First-principles data

* PtCu3Al (Imm2, No. 44), +1.12% [001]/[100] shear strain: r2SCAN average nearest-neighbour interatomic distance 2.522 Å, shortest Al–neighbor distance in the first coordination shell 2.562 Å, longest Al bond length in the first coordination shell 2.875 Å
* PtNb2S6 (C2/m, No. 12), under biaxial strain of +2.4% in the (001) plane, other dimensions fixed: GFN1-xTB (tight binding) D(E) averaged from about 0.2 eV below to about 0.2 eV above EF 0.237 states/eV per atom
* Y2CuZn4Ga3 (P-4m2, No. 115), ε_biax = +2% in the (100) plane: rev-vdW-DF2 D(E) averaged from about 0.2 eV below to about 0.2 eV above EF 0.386 states/eV per atom
* Ca4Pd2Au (R-3m): PET-OMAD-S (machine-learned potential) second-order elastic constant C44 24.29 GPa, Poisson's ratio from the Hill-averaged bulk and shear moduli 0.317, aggregate compressional wave velocity VP 3.609 km/s, transverse acoustic velocity vT in polycrystalline form 1.869 km/s, Debye characteristic temperature from elastic data 214.5 K
* FePtAl (P63/mmc, No. 194): BEEF-vdW compression modulus 154 GPa
* MoNbSeTe3 (P3m1, No. 156): rVV10 ρ 6.892 g/cm3, average nearest-neighbour interatomic distance 2.736 Å, unit-cell parameter a 3.612 Å, lattice constant c 27.75 Å, average distance from the Nb site to its 6 nearest neighbors 2.741 Å
* TiWCo5Pt (Pmm2): r2SCAN compression modulus 270 GPa
* LiPtPd2 (P4/mmm, No. 123), keeping the MgPtPd2 lattice: PBEsol theoretical VBM–CBM gap 0.00 eV
* carbon dioxide (CO2) (Pbcn, No. 60), at p = 8 GPa: LDA theoretical minimum direct band gap 6.526 eV
* Sr2SiCN4 (C2/m), -2.4% biaxial strain in the (001) plane: PBEsol unit-cell parameter a 11.04 Å, b-axis lattice constant 3.891 Å, lattice constant c 6.832 Å, ρ 3.158 g/cm3, average nearest-neighbour interatomic distance 1.702 Å, shortest C–neighbor distance in the first coordination shell 1.240 Å
* SnSbF5 (P1): HSE06 theoretical VBM–CBM gap 4.90 eV
* Ta2Si5C7 (R3m, No. 160): PET-OMat-S (machine-learned potential) formation energy -0.06 eV atom⁻¹
* WCo2Zn (P4/mmm): LDA cell volume per atom 11.7 A^3/atom
* ZrV2C2 (Immm, No. 71): PET-MAD-S 1.6 (machine-learned potential) (remark: without LO-TO splitting) highest Γ-point phonon frequency 648 cm^-1
* LiAgAl2Sn2Se8 (Imm2, No. 44), uniaxial strain ε = +0.5% along [001]: HSE06 theoretical VBM–CBM gap 0.82 eV
* C14H14Cl2HgN2O (P-1, No. 2): LDA (remark: doubtful) reciprocal of the direction-averaged inverse hole effective mass 2.726 m₀
* TaRhAl5 (P4/mmm, No. 123): PET-OMAD-S (machine-learned potential) cell volume per atom 15.9 A^3/atom
* Pd5Sn2 (P4/mmm, No. 123): mBEEF formation energy -0.58 eV atom⁻¹
* Ti3Pd3GeSi2 (Imm2, No. 44): SevenNet-0 (machine-learned potential) cell volume per atom 17.1 A^3/atom
* C3H3BrN2O3 (P21/m, No. 11), ε_biax = -0.5% in the (001) plane: r²SCAN+D3(BJ) electron band mass 4.29 m₀
* AgSnGaF6 (P3, No. 143), ε_biax = +1.5% in the (0001) plane: HSE06+BSE Eb (lowest direct exciton) 2.161 eV, optical gap (lowest bright exciton) 4.449 eV, BSE refractive index at 589 nm 1.904
* NbPt (Pnma): HISS theoretical VBM–CBM gap 0.00 eV; vs measured: NbPt (phase not stated): band gap 0 eV (a metal, no gap)
* Cs2YBiS4 (P2/m, No. 10): HSE06 theoretical minimum direct band gap 3.000 eV
* Al7As4Sb3 (R3, No. 146), uniaxial strain ε = +1.6% along [0001]: PBEsol cell volume per atom 25.7 A^3/atom